Cs3RbPtTe (Pmn21), (111) surface by r2SCAN+rVV10 -> surface energy 0.3 J/m2
(100) V₂Te₃ surface (C2/m) by r2SCAN+rVV10 -> surface energy 0.4 J/m2
Y5Ni10Al2 (Cm), (11-2) surface, no spin by r²SCAN -> surface energy 1.6 J/m2
(112) ZnBe₄Se₅ surface (C2) by r2SCAN+rVV10 -> surface energy 0.7 J/m2
(0001) Ir₃Pt₂Bi₂Sb₄ surface (P3̄m1) by r2SCAN+D4 -> surface energy 0.4 J/m2
(130) CuMgAsO₄ surface (Cmcm) by r²SCAN -> surface energy 0.8 J/m2
MgPdSe2 (P42/mmc), (100) surface by r²SCAN (remark: may be polar) -> surface energy 0.6 J/m2
(201̄) TaOI₃ surface (C2/m) by r2SCAN+rVV10 -> surface energy 0.1 J/m2
CuScS2 (C2/m), (001) surface by r²SCAN -> surface energy 0.4 J/m2
(010) Sc₅Ru₄Ga surface (Cmmm) by r²SCAN -> surface energy 1.6 J/m2
Pd3AgAu5 (P31m), (0001) surface by r²SCAN -> surface energy 0.9 J/m2
Ti4O3N (Pm-3m), (100) surface by r²SCAN -> surface energy 1.1 J/m2
(210) AgCuZnSiS₄ surface (Pna2₁) by r²SCAN -> surface energy 0.3 J/m2
(112) AgHF₂ surface (I4/mcm) by r²SCAN -> surface energy 0.3 J/m2
Y3InSe6 (Cmc21), (110) surface by r2SCAN+rVV10 -> surface energy 0.6 J/m2
(111) SiSe₂ surface (Pna2₁) by r²SCAN -> surface energy 0.6 J/m2
(111) HfTi₃O₈ surface (Cm) by r2SCAN+rVV10 -> surface energy 1.2 J/m2
(001) KIn₃Cr₂V₂Cl₁₂ surface (C2) by r²SCAN -> surface energy 0.2 J/m2
(110) Y₂Mo₃O₁₂ surface (C2/c) by r²SCAN -> surface energy 0.5 J/m2
(101̄0) Mo₅N₃ surface (P6₃/mmc) by r²SCAN -> surface energy 2.6 J/m2
(301) Cd₆GeTe₈ surface (Imm2) by r2SCAN+rVV10 -> surface energy 0.3 J/m2
(130) V₃GaC surface (Cmcm) by r²SCAN -> surface energy 2.2 J/m2
Cu2ZnGeO4 (I-42d), (103) surface by r²SCAN -> surface energy 1.0 J/m2
HgZnSeS (R3m), (01-15) surface by r2SCAN+rVV10 (remark: may be polar) -> surface energy 0.6 J/m2
(010) GaSi₃C₃N surface (Pmm2) by r²SCAN -> surface energy 3.0 J/m2
chalcopyrite LiInSe2 (I-42d), (101) surface by r²SCAN -> surface energy 0.5 J/m2
(210) Ba₃HfNb₄O₁₅ surface (P4bm) by r²SCAN -> surface energy 1.1 J/m2
(101̄) PbInTeI surface (C2/m) by r2SCAN+rVV10 -> surface energy 0.3 J/m2
(102̄) AsSBr surface (P2₁/c) by r2SCAN+rVV10 -> surface energy 0.1 J/m2
(211) SrCu₉Al₄ surface (I4/mcm) by r²SCAN -> surface energy 1.5 J/m2
(201) LiZn₅Ti₁₂O₃₀ surface (Cm) by r²SCAN (remark: may be polar) -> surface energy 0.9 J/m2
(101̄0) HfTaN₂ surface (P6₃/mmc) by r²SCAN -> surface energy 1.9 J/m2